Simulation summary

crystal	system	method	remark	result
Er₃Si₅(112̄1)/Si(001) interface with Al substituted for Si	areal density 1.69 × 10¹⁴ cm⁻²	r2SCAN	another sort of site lies lower; an idealized interface; this method failed its lab check	relative energy of the interface interstitial (main interface site as zero) -0.24 eV; energy at the Si site in bulk Er₃Si₅ relative to the main interface site -0.13 eV
WIr₃ contact on 4H-SiC (0001)	-	r²SCAN with HSE06 band edges	this method failed its lab check	electron barrier height 1.60 eV; hole barrier height 1.53 eV
chalcopyrite CuInTe₂ (110)/cubic CdSe (110) heterojunction	-	r²SCAN+rVV10	-	valence-band edge of CuInTe₂ above that of CdSe 1.22 eV
Pt (001)/monoclinic tungsten trioxide-type WO₃ (010) stack	-	r²SCAN+rVV10	-	interlayer distance at the interface 2.02 Å
In₀.₁₂₅Al₀.₈₁₂₅Ga₀.₀₆₂₅N/Ga₀.₈₇₅Al₀.₁₂₅N interface on GaN(0001)	-	HSE06 + SOC	this method failed a lab check: barrier for holes	valence-band edge of In0.125Al0.8125Ga0.0625N above that of Ga0.875Al0.125N -0.316 eV
hexagonal BaAgSb (0001)/cubic InP (111)B heterojunction	-	r²SCAN+rVV10 with HSE06 band edges	-	valence-band edge of BaAgSb above that of InP 1.09 eV; conduction-band edge of BaAgSb above that of InP 0.06 eV
Pd contact on H-terminated diamond (110)	-	r²SCAN with HSE06 band edges	this method failed its lab check	electron barrier height 4.84 eV; hole barrier height 0.46 eV
Td-WTe₂ (001) contact on hexagonal BeO (101̄0)	-	r²SCAN+rVV10 with HSE06 band edges	this method failed a lab check: a barrier's change between two metals on one substrate	electron barrier height 5.55 eV; hole barrier height 4.04 eV
GaN covered by a-Ti₀.₇Ta₀.₃O₂.₁₅	-	dielectric-dependent PBE0	a learned potential made the glass	computed Eg (insulator) 4.877 eV
cubic HoTl (111) deposited on trigonal Mg₄Ta₂O₉ (0001)	-	r²SCAN+rVV10	this method failed a lab check: work of separation	W_sep 2.32 J/m2
Zr contact on β-Ga₂O₃ (001)	-	r²SCAN with HSE06 band edges	this method failed its lab check	electron barrier height -0.15 eV; hole barrier height 4.33 eV
tetragonal ZnSnP₂ (100)/tetragonal AlInP₂ (001) [zincblende (100)] heterojunction, lattice match 3	-	r²SCAN+rVV10 with dielectric-dependent hybrid r²SCAN band edges	not checked against measurements	valence-band edge of ZnSnP₂ above that of AlInP₂ 0.40 eV; conduction-band edge of ZnSnP₂ above that of AlInP₂ -0.20 eV